First-principles data

Task: estimate the DD-PBE0 on HSE06 geometries result for Mn substituting for Zr in monoclinic ZrO2 (P2_1/c) (charge 0, spin 3/2, about C1 symmetry, nucleus: O with 1 Mn at 1.85 Å and 2 Zr at 2.10 Å, 1.85 Å from the atom with the most spin).
Answer: isotropic ¹⁷O hyperfine coupling a 0.37 MHz, axial ¹⁷O hyperfine coupling b (A∥ = a + 2b) 5.72 MHz, quadrupole coupling eQVzz/h of ¹⁷O -5.25 MHz and net spin on the atom (in its Voronoi cell) -0.035 electrons

Q: What does r²SCAN on HSE06 geometries give for F substituting for O neighboring N substituting for O in sapphire (Al2O3) (charge -1, spin 1/2, about C1 symmetry, nucleus: O with 4 Al at 1.83 to 1.95 Å, 1.88 Å from the atom with the most spin) (remark: this charge is never the stable one; in a test radical the isotropic part was over 25% off the all-electron value)?
A: The isotropic ¹⁷O hyperfine coupling a is -98.1 MHz and the axial ¹⁷O hyperfine coupling b (A∥ = a + 2b) is -5.54 MHz.

Task: estimate the hybrid DFT (HSE06) result for Al substituting for Ti neighboring F substituting for O in tetragonal TiSrO3 (charge +1, spin 1/2, on the O site with 4 Sr and 2 Ti at a mean 2.49 Å, about C1 symmetry, nucleus: O with 1 Al at 1.87 Å, 1 Ti at 2.18 Å and 3 Sr at 2.72 to 2.82 Å, with the most spin, mean of 2 alike) (remark: some of the distortion may be the host's own).
Answer: isotropic ¹⁷O hyperfine coupling a -43.3 MHz, axial ¹⁷O hyperfine coupling b (A∥ = a + 2b) -72.8 MHz, quadrupole coupling eQVzz/h of ¹⁷O -7.97 MHz, field-gradient asymmetry η 0.40, net spin on the atom (in its Voronoi cell) 0.462 electrons and net s spin on the atom (in its PAW sphere) 0.009 electrons

Task: estimate the DD-PBE0 on HSE06 geometries result for S substituting for O neighboring Si substituting for Hf in baddeleyite-type HfO2 (charge -1, spin 1/2, on the O site with 4 Hf at a mean 2.20 Å, about C1 symmetry, nucleus: O with 1 Si at 1.70 Å and 2 Hf at 2.12 to 2.13 Å, 1.7 Å from the atom with the most spin) (remark: this charge is never the stable one).
Answer: isotropic ¹⁷O hyperfine coupling a -56.9 MHz, axial ¹⁷O hyperfine coupling b (A∥ = a + 2b) -7.02 MHz, quadrupole coupling eQVzz/h of ¹⁷O 2.46 MHz and net spin on the atom (in its Voronoi cell) 0.050 electrons

Task: estimate the PBEsol on HSE06 geometries result for Co substituting for Hf in ZrHfO4 (Pc) (polar orthorhombic phase, Hf and Zr in alternate (001) planes, charge +1, spin 1, about C1 symmetry, nucleus: O with 1 Co at 1.94 Å, 1 Hf at 2.07 Å and 1 Zr at 2.20 Å, 1.94 Å from the atom with the most spin) (remark: a lower, rearranged state exists; the ground state is unsure; another electronic state than HSE06's).
Answer: isotropic ¹⁷O hyperfine coupling a -3.15 MHz, axial ¹⁷O hyperfine coupling b (A∥ = a + 2b) -2.99 MHz, quadrupole coupling eQVzz/h of ¹⁷O -6.55 MHz and net spin on the atom (in its Voronoi cell) 0.005 electrons

Task: estimate the hybrid DFT (HSE06) result for La substituting for Zr neighboring a H interstitial in zircon-type ZrSiO4 (charge -1, spin 1/2, about C1 symmetry, nucleus: O with 1 Si at 1.61 Å and 2 Zr at 2.18 to 2.21 Å, 2.21 Å from the atom with the most spin) (remark: this charge is never the stable one).
Answer: isotropic ¹⁷O hyperfine coupling a 5.69 MHz, axial ¹⁷O hyperfine coupling b (A∥ = a + 2b) -2.32 MHz, quadrupole coupling eQVzz/h of ¹⁷O -2.73 MHz, field-gradient asymmetry η 0.88, net spin on the atom (in its Voronoi cell) 0.048 electrons and net s spin on the atom (in its PAW sphere) -0.001 electrons

Task: estimate the PBEsol on HSE06 geometries result for Ru substituting for Sn in rutile SnO2 (charge +1, spin 3/2, about D2h symmetry, nucleus: O with 3 Sn at 2.05 to 2.07 Å, 3.62 Å from the atom with the most spin, mean of 4 alike).
Answer: isotropic ¹⁷O hyperfine coupling a -0.23 MHz, axial ¹⁷O hyperfine coupling b (A∥ = a + 2b) -0.30 MHz, quadrupole coupling eQVzz/h of ¹⁷O 6.63 MHz and net spin on the atom (in its Voronoi cell) 0.004 electrons

Q: What does hybrid DFT (HSE06) give for B substituting for Mg neighboring F substituting for O in MgO (charge -1, spin 1/2, about Cs symmetry, nucleus: O with 5 Mg at 1.95 to 2.06 Å, 2.56 Å from the atom with the most spin, mean of 2 alike)?
A: The isotropic ¹⁷O hyperfine coupling a is -19.7 MHz, the axial ¹⁷O hyperfine coupling b (A∥ = a + 2b) is -3.21 MHz, the quadrupole coupling eQVzz/h of ¹⁷O is 1.44 MHz, the field-gradient asymmetry η is 0.41, the net spin on the atom (in its Voronoi cell) is 0.025 electrons and the net s spin on the atom (in its PAW sphere) is 0.002 electrons.

Q: What does PBEsol on HSE06 geometries give for P on Si's site next to a vacancy of Si in HfSiO4 (I41/amd) (charge 0, spin 1/2, about C1 symmetry, nucleus: O with 1 O at 1.31 Å, part of the defect and with the most spin)?
A: The isotropic ¹⁷O hyperfine coupling a is -31.2 MHz, the axial ¹⁷O hyperfine coupling b (A∥ = a + 2b) is -103 MHz, the quadrupole coupling eQVzz/h of ¹⁷O is 17.6 MHz and the net spin on the atom (in its Voronoi cell) is 0.604 electrons.

Task: estimate the PBEsol on HSE06 geometries result for Cu substituting for Zn neighboring S substituting for O in ZnO (charge +2, spin 1/2, about C1 symmetry, nucleus: O with 4 Zn at 1.97 to 2.00 Å, 2.87 Å from the atom with the most spin).
Answer: isotropic ¹⁷O hyperfine coupling a -3.85 MHz, axial ¹⁷O hyperfine coupling b (A∥ = a + 2b) -1.24 MHz, quadrupole coupling eQVzz/h of ¹⁷O -0.70 MHz and net spin on the atom (in its Voronoi cell) 0.007 electrons

Q: What does r²SCAN on HSE06 geometries give for Hf on Ga's site next to Zn on Ga's site in beta-Ga2O3 (C2/m) (charge +1, spin 1/2, on the Ga site with 4 O at a mean 1.84 Å and the Ga site with 6 O at a mean 2.00 Å, about C1 symmetry, nucleus: O with 2 Ga at 1.90 to 2.02 Å and 1 Zn at 1.98 Å, with the most spin) (remark: in a test radical the isotropic part was over 25% off the all-electron value)?
A: The isotropic ¹⁷O hyperfine coupling a is -98.5 MHz and the axial ¹⁷O hyperfine coupling b (A∥ = a + 2b) is -95.2 MHz.

Task: estimate the DD-PBE0 on HSE06 geometries result for Tc on Si's site in alpha-quartz SiO2 (P3221) (charge 0, spin 1/2, about C2 symmetry, nucleus: O with 1 Si at 1.62 Å and 1 Tc at 1.85 Å, 1.85 Å from the atom with the most spin, mean of 2 alike) (remark: the ground state is unsure).
Answer: isotropic ¹⁷O hyperfine coupling a -2.45 MHz, axial ¹⁷O hyperfine coupling b (A∥ = a + 2b) -9.68 MHz, quadrupole coupling eQVzz/h of ¹⁷O -4.40 MHz and net spin on the atom (in its Voronoi cell) 0.052 electrons